Computed values

Task: estimate the r2SCAN with HSE06 band edges result for TiN on In₂AsP(001) (remark: this method failed a lab check: a barrier's change between two contacts on one III–V crystal; this method failed a lab check: a barrier's change between two nitrides or other such compounds on Si or Ge).
Answer: n-type barrier height -0.0900 eV and p-type barrier height 0.841 eV

Task: estimate the r2SCAN+rVV10 with HSE06 band edges result for a SiC₂N₄(111) [Pn3̄m]/SrMg₂N₂(0001) [P3̄m1] stack.
Answer: band offset VBM(SiC₂N₄) − VBM(SrMg₂N₂) -2.41 eV and band offset CBM(SiC₂N₄) − CBM(SrMg₂N₂) 0.211 eV